Calculated properties

B1 Co2 Si1 Y1 in I4mm / hybrid DFT (HSE06) / elastic stiffness coefficient c33 155.5 GPa / elastic stiffness coefficient c44 137.0 GPa / Poisson's ratio (Voigt–Reuss–Hill average) 0.178 / polycrystalline longitudinal elastic wave velocity v_l 6.882 km s⁻¹ / transverse sound velocity v_t of the polycrystalline aggregate 4.308 km s⁻¹ / θ_D from the mean sound velocity 605.2 K
P1 Pd5 Sc1 in P4/mmm / DFT (PBEsol) / elastic stiffness coefficient c33 288.6 GPa / elastic stiffness coefficient c44 60.24 GPa / Poisson's ratio (Voigt–Reuss–Hill average) 0.336 / polycrystalline longitudinal elastic wave velocity v_l 5.315 km s⁻¹ / transverse sound velocity v_t of the polycrystalline aggregate 2.643 km s⁻¹ / θ_D from the mean sound velocity 358.0 K
Bi1 O1 Se1 in I4/mmm / DFT (PBEsol) / elastic stiffness coefficient c33 115.4 GPa / elastic stiffness coefficient c44 4.78 GPa / Poisson's ratio (Voigt–Reuss–Hill average) 0.385
Rh1 Sn1 Sr1 in P4/nmm / hybrid DFT (HSE06) / elastic stiffness coefficient c33 61.21 GPa / elastic stiffness coefficient c44 24.20 GPa / Poisson's ratio (Voigt–Reuss–Hill average) 0.248 / polycrystalline longitudinal elastic wave velocity v_l 3.784 km s⁻¹ / transverse sound velocity v_t of the polycrystalline aggregate 2.191 km s⁻¹ / θ_D from the mean sound velocity 245.1 K
W2TiMoTe8 in P-6m2 / rVV10 / elastic stiffness coefficient c33 47.18 GPa / elastic stiffness coefficient c44 13.99 GPa / Poisson's ratio (Voigt–Reuss–Hill average) 0.255
Ag1 Ga1 Zr4 in I422 / DFT (PBEsol) / elastic stiffness coefficient c33 155.8 GPa / elastic stiffness coefficient c44 32.45 GPa / direction-averaged Drude plasma frequency 2.554 eV / bare in-plane plasma frequency ω_p,ab 2.153 eV / unscreened plasma frequency along c 3.209 eV / directionally averaged resistivity–mean free path product 18.77 10⁻¹⁶ Ω m²
As2 Mg2 Y1 in P-3m1 / DFT (r2SCAN) / elastic stiffness coefficient c33 117.4 GPa / elastic stiffness coefficient c44 55.83 GPa / Poisson's ratio (Voigt–Reuss–Hill average) 0.248 / polycrystalline longitudinal elastic wave velocity v_l 5.447 km s⁻¹ / transverse sound velocity v_t of the polycrystalline aggregate 3.151 km s⁻¹ / θ_D from the mean sound velocity 370.5 K
Y3IrPd2Al3 in P-62m / DFT (PBEsol) / elastic stiffness coefficient c33 143.7 GPa / elastic stiffness coefficient c44 46.79 GPa / Poisson's ratio (Voigt–Reuss–Hill average) 0.366 / polycrystalline longitudinal elastic wave velocity v_l 4.575 km s⁻¹ / transverse sound velocity v_t of the polycrystalline aggregate 2.101 km s⁻¹ / θ_D from the mean sound velocity 263.1 K
Mn1 Sn1 Tl1 in I4mm / DFT (r2SCAN) (remark: doubtful: it relaxed to a cell whose proportions differ from the given one's by over 8%) / elastic stiffness coefficient c33 34.47 GPa / elastic stiffness coefficient c44 -37.97 GPa / largest on-site spin moment 4.274 μB
Ge2 Mg1 Pt1 Sr1 in I-4m2 / HSE12 / elastic stiffness coefficient c33 164.0 GPa / elastic stiffness coefficient c44 58.96 GPa / Poisson's ratio (Voigt–Reuss–Hill average) 0.242 / polycrystalline longitudinal elastic wave velocity v_l 4.471 km s⁻¹ / transverse sound velocity v_t of the polycrystalline aggregate 2.609 km s⁻¹ / θ_D from the mean sound velocity 315.5 K
Ag3 Ba1 Ge1 in I4mm / HISS / elastic stiffness coefficient c33 81.69 GPa / elastic stiffness coefficient c44 17.25 GPa / Poisson's ratio (Voigt–Reuss–Hill average) 0.331 / polycrystalline longitudinal elastic wave velocity v_l 3.326 km s⁻¹ / transverse sound velocity v_t of the polycrystalline aggregate 1.671 km s⁻¹ / θ_D from the mean sound velocity 192.5 K
Hf2 Ru1 Ta2 in I4/mmm / DFT (r2SCAN) / elastic stiffness coefficient c33 137.0 GPa / elastic stiffness coefficient c44 95.92 GPa / Poisson's ratio (Voigt–Reuss–Hill average) 0.329 / polycrystalline longitudinal elastic wave velocity v_l 3.950 km s⁻¹ / transverse sound velocity v_t of the polycrystalline aggregate 1.996 km s⁻¹ / θ_D from the mean sound velocity 250.8 K
Ba1 Li1 Sb2 Tl1 in I-4m2 / DFT (PBEsol) / elastic stiffness coefficient c33 66.83 GPa / elastic stiffness coefficient c44 5.40 GPa / Poisson's ratio (Voigt–Reuss–Hill average) 0.366 / polycrystalline longitudinal elastic wave velocity v_l 2.736 km s⁻¹ / transverse sound velocity v_t of the polycrystalline aggregate 1.257 km s⁻¹ / θ_D from the mean sound velocity 135.7 K
C2 N2 Nb3 Ta1 in P3m1 / DFT (PBEsol) / elastic stiffness coefficient c33 809.4 GPa / elastic stiffness coefficient c44 139.1 GPa / Poisson's ratio (Voigt–Reuss–Hill average) 0.258 / polycrystalline longitudinal elastic wave velocity v_l 7.579 km s⁻¹ / transverse sound velocity v_t of the polycrystalline aggregate 4.328 km s⁻¹ / θ_D from the mean sound velocity 644.5 K
Ge2 Pb1 Sn1 in P3m1 / DFT (PBEsol) / elastic stiffness coefficient c33 87.75 GPa / elastic stiffness coefficient c44 20.85 GPa / Poisson's ratio (Voigt–Reuss–Hill average) 0.283 / polycrystalline longitudinal elastic wave velocity v_l 3.466 km s⁻¹ / transverse sound velocity v_t of the polycrystalline aggregate 1.907 km s⁻¹ / θ_D from the mean sound velocity 203.5 K
Al3 Ru1 Si2 Y3 in P-62m / SG4 / elastic stiffness coefficient c33 192.7 GPa / elastic stiffness coefficient c44 102.2 GPa / Poisson's ratio (Voigt–Reuss–Hill average) 0.211 / polycrystalline longitudinal elastic wave velocity v_l 6.395 km s⁻¹ / transverse sound velocity v_t of the polycrystalline aggregate 3.870 km s⁻¹ / θ_D from the mean sound velocity 477.9 K